scalar-relativistic r2SCAN predicts that an isolated Ni⁰–In⁰ atom pair (lowest electronic state found, positive if the In end is positive) has a dipole moment at a separation of 0.7 Å of 0.28 D, a dipole moment at a separation of 0.8 Å of -0.47 D, a dipole moment at a separation of 0.9 Å of -0.10 D, a dipole moment at a separation of 1 Å of -0.45 D, a dipole moment at a separation of 1.1 Å of -1.00 D and a dipole moment at a separation of 1.2 Å of -1.00 D. PBE0-D3(BJ) predicts that gaseous Hf(OMe)4(PH3) has a molecular dipole moment of 1.61 D, a HOMO energy, E_HOMO of -7.29 eV, a theoretical E_LUMO − E_HOMO of 6.90 eV, a ZPE correction to the electronic energy of 500.3 kJ/mol, a S° at T = 298 K of 627 J/(mol K) and a harmonic wavenumber of the most intense infrared absorption of 1225 1/cm. PBE0-D3(BJ) gives gaseous SnH3(OMe) a molecular dipole moment of 1.41 D, a HOMO energy, E_HOMO of -7.53 eV, a theoretical E_LUMO − E_HOMO of 6.99 eV, a ZPE correction to the electronic energy of 161.1 kJ/mol, a S° at T = 298 K of 322 J/(mol K) and a harmonic wavenumber of the most intense infrared absorption of 1932 1/cm. scalar-relativistic r2SCAN gives an isolated pair of neutral Ga and Bi atoms (lowest electronic state found, positive if the Bi end is positive) a dipole moment at a separation of 1.4 Å of -0.12 D, a dipole moment at a separation of 1.5 Å of -0.32 D, a dipole moment at a separation of 1.6 Å of -0.51 D, a dipole moment at a separation of 1.8 Å of -0.87 D, a dipole moment at a separation of 2 Å of -1.16 D and a dipole moment at a separation of 2.2 Å of -0.32 D. rev-vdW-DF2 gives gaseous GaCl2H, the monomer of Ga2Cl4H2 (from the crystal with space group C2/c, 2 formula units per primitive cell) an electric dipole moment of 1.75 D and a lowest harmonic vibrational wavenumber of 131 1/cm. PBE0-D3(BJ) predicts that gaseous ZrEt(NMe2)3 has a molecular dipole moment of 1.46 D, a HOMO energy, E_HOMO of -5.84 eV, a theoretical E_LUMO − E_HOMO of 5.52 eV, a ZPE correction to the electronic energy of 806.1 kJ/mol, a S° at T = 298 K of 603 J/(mol K) and a harmonic wavenumber of the most intense infrared absorption of 2967 1/cm. PBE0-D3(BJ) predicts that gaseous Sn(iPr)Cl3 has a molecular dipole moment of 4.09 D, a HOMO energy, E_HOMO of -8.40 eV, a theoretical E_LUMO − E_HOMO of 6.42 eV, a ZPE correction to the electronic energy of 254.8 kJ/mol, a S° at T = 298 K of 444 J/(mol K) and a harmonic wavenumber of the most intense infrared absorption of 378 1/cm. rev-vdW-DF2 predicts that gaseous Nb(NEt2)5 (from the crystal with space group P1, 3 formula units per primitive cell) has an electric dipole moment of 0.02 D and a mean Nb–N bond distance of 2.048 Å.